DFT results

With PBE, we obtain for a nanosheet of ordered Zn0.5Hg0.5TiO2Cl2 (remark: doubtful: the cell and its end members may not have kept one structure) a mixing enthalpy ΔH_mix with respect to ZnTiO2Cl2 and HgTiO2Cl2 in the same 2D structure of 4.992 meV atom⁻¹.